First-principles data

| formula | system | method | remark | saddle-point energy with respect to the gaseous reactant [eV] |
|---|---|---|---|---|
| reaction Ru(acac)2(CO)2* → Ru(acac)2(CO)* + CO* on Ru(0001) | acac: acetylacetonate | RPBE//rev-vdW-DF2 | - | 0.56 |
| the reaction Mo(CH2CHCH2)Cp(CO)2* → Mo(CH2CHCH2)(CO)2* + (Cp)* on Mo(110) precovered with 11.4 H per nm² | 1.75 nm² cell | optB88-vdW//rev-vdW-DF2 | the same calculation in rev-vdW-DF2 missed its lab check on clean surfaces' barriers; a lower path may have been missed; only an estimate, as no saddle converged; DFT didn't follow the whole path | 0.48 |
| reaction Rh(cod)(Cp)* → Rh(Cp)* + cod* on Rh(111) | cod: 1,5-cyclooctadiene | RPBE//rev-vdW-DF2 | DFT didn't follow the whole path | 2.24 |